amorphous mixed oxide of indium, gallium and zinc in the atomic proportions 3:1:2, 96 O atoms, defect-free, quenched sample 7 by r2SCAN meta-GGA (remark: such values missed their lab check; a learned potential made the glass) -> mean abs(C_Q) of O-17 over all sites 3.07 MHz, mean absolute value of C_Q (e²qQ/h) for ¹⁷O at the 29 sites bound to 3 metal centres 4.25 MHz, mean absolute value of C_Q (e²qQ/h) for ¹⁷O at the 67 sites bound to 4 metal centres 2.55 MHz
wurtzite AlN with Be on 4.17% of the cation sites and O on 4.17% of the anion sites, stress-free, one quasi-random Al46Be2N46O2 cell by HSE06 hybrid DFT (remark: not checked against measurements) -> lattice parameter a 3.099 Å, cell length c 4.945 Å
SiH2Cl2 adsorbed on a free monolayer of WSe2, coverage 0.66 per nm², intact by rev-vdW-DF2//r²SCAN+rVV10 (remark: not checked against measurements) -> electronic adsorption energy ΔE_ads, exothermic negative -0.31 eV
the reaction Hdmap* → dmap* + H* on Cu(111), Hdmap: 1-dimethylamino-2-propanol, dmap: 1-dimethylamino-2-propoxide by rev-vdW-DF2 (remark: not checked against measurements) -> surface reaction energy ΔE, each adsorbate in its own cell -0.29 eV
NH2/NH-terminated amorphous Si3N4 (4.3 NH2/nm², 4.3 NH/nm²), reaction N-H* + SiH3(NiPr2) → N-SiH2(NiPr2)* + H2 (SiH3(NiPr2) = (diisopropylamino)silane), 1.16 nm² cell, gas at 10 Pa by transition-state theory on HSE06-D3(BJ)//r²SCAN+rVV10 (remark: r2SCAN+rVV10 missed its lab check on sticking probabilities; a lower path may exist; its edge-sharing tetrahedra may be unusually reactive; one patch of a glass that a learned potential made; the slab has a lower form; with estimated vibrations) -> lg(r_net / s⁻¹) per site, competing pathways excluded, T = 150 °C -8.9, lg(r_net / s⁻¹) per site, competing pathways excluded, T = 250 °C -7.8, lg(r_net / s⁻¹) per site, competing pathways excluded, T = 350 °C -7.0, lg(r_net / s⁻¹) per site, competing pathways excluded, T = 450 °C -6.4
SiOₓ (amorphous, x = 1.75, cell formula Si40O70), reaction Si-O + NH3 → Si-NH2 + H-O of one molecule with one Si-O bond, at one 1.63 Å bond picked for a low transition state, with the attacked Si bonded to 4 O, and the leaving O to 2 Si at an angle of 140° to the bond by r²SCAN+rVV10 (remark: this method missed its lab check on reaction energies; the glass is a bond-switching model) -> reaction energy ΔE referenced to the isolated molecule and the bare glass, negative if favorable -0.03 eV
clean TiO2(110) (rutile), reaction Ti* + CH3COOH(g) → Ti(CH3COO)* + H* (on O) at a top Ti atom (originally bonded to 5 O), 1.15 nm² cell by r²SCAN+rVV10 (remark: not checked against measurements; sensitive to the slab's thickness) -> ΔE of ligand uptake -2.29 eV
IrH(PF3)3 adsorbed on Si-terminated IrSi(011) (axes b < a < c) by rev-vdW-DF2 -> Bader charge on the adsorbate (net) -0.19 e, adsorbate-induced work function change, one adsorbate per 1.57 nm² -0.14 eV, wavenumber of the stiffest harmonic adsorbate mode 1441 cm⁻¹
amorphous InGaZnO4, O atom (bonded to 1 In, 1 Ga and 1 Zn; 2.78 Å from the defect) at an O vacancy holding one H (charge -1; as H on metal; the missing O was bonded to 3 In and 1 Ga; nearest metals Ga at 1.5 Å, Zn at 1.9 Å, Ga at 2.2 Å, Zn at 3.2 Å and Ga at 3.3 Å) by r2SCAN meta-GGA (remark: such values missed their lab check; a learned potential made the glass; metals trap two of the electrons, and in HSE06 such forms are almost never as stable as charge +1) -> C_Q (e²qQ/h) of ¹⁷O 5.24 MHz, electric field gradient asymmetry parameter 0.28
the gas-phase reaction Lu(OEt)3 → Lu(OH)(OEt)2 + C2H4 by transition-state theory on CCSD(T)//PBE0-D3(BJ) (remark: not checked against measurements) -> log10 of the first-order rate coefficient at the high-pressure limit, in s⁻¹, at 200 °C -17.7, log10 of the first-order rate coefficient at the high-pressure limit, in s⁻¹, at 300 °C -12.3, log10 of the first-order rate coefficient at the high-pressure limit, in s⁻¹, at 400 °C -8.4
SiO2 on the polar faces of GaN, N atom (bonded to 4 Ga at 1.91 to 2.08 Å; 2.3 Å from the defect's centre; 3.3 Å into the GaN from the interface at the N face (000-1) of GaN) at interstitial H (charge -1; 2.0 Å into the GaN from the interface at the N face (000-1) of GaN) in a stack by PBEsol ΔSCF on HSE06 geometries (remark: atoms' shifts narrowly missed their lab check; one small model of the interface) -> N 1s XPS peak shift towards higher binding energy from the mean peak position inside defect-free GaN -0.65 eV, initial-state N 1s CLS vs. the mean line of the defect-free GaN interior -0.56 eV, core-hole relaxation part of the N 1s chemical shift with respect to the mean line inside the defect-free GaN -0.09 eV
CCN* → CN* + C* on Al/Ni-terminated NiAl(110) by r²SCAN+rVV10//rev-vdW-DF2 (remark: not checked against measurements) -> surface reaction energy ΔE, each adsorbate in its own cell -0.47 eV